Calculated properties

compound & symmetry & functional & density of states N(E) averaged over approximately EF ± 0.2 eV [states/eV per atom] \\
\hline
SrCdZn2In & Imm2 & DFT-LDA & 0.474 \\